formula; case; theory; remark; integrated s spin density within the atom's PAW sphere [electrons]; spin-up minus spin-down p occupancy of the atom's PAW sphere [electrons]; d-orbital spin population in the atom's PAW sphere [electrons]
amorphous InGaZnO4 (a-InGaZnO4); "In atom (neighbours O at 2.06, 2.09, 2.11 and 2.17 Å; nearest metal Zn at 2.98 Å; 2.07 Å from the defect) at an O vacancy (charge +1; the missing O was bonded to 3 In and 1 Ga; nearest metals In at 2.1 Å, In at 2.2 Å, In at 2.3 Å, Ga at 2.3 Å and Ga at 3.3 Å)"; LAK on r²SCAN geometries; "a learned potential made the glass; it may ionize in a larger cell; this form is never the stable one in HSE06"; 0.028; 0.026; 0.009